DFT results

When a hexagonal TaB2 (0001)/InSe (0001) [P-6m2] stack is calculated with r²SCAN+rVV10, the minimum interfacial distance is 2.51 Å and the interface dipole barrier is -0.139 eV.
When P42/mnm TaO2(100) on Ia-3 Dy2O3(110) is calculated with r²SCAN+rVV10, the minimum interfacial distance is 1.86 Å and the interface dipole barrier is 2.49 eV.
We ran r²SCAN+rVV10 on a fcc Cu (110)/tetragonal NbO2 (100) stack and found that its minimum interfacial distance is 1.91 Å and its interface dipole barrier is 0.585 eV.
When a CsCl-type TmTl (100)/cubic MgS (100) stack is calculated with r²SCAN+rVV10, the minimum interfacial distance is 2.64 Å and the interface dipole barrier is 0.801 eV.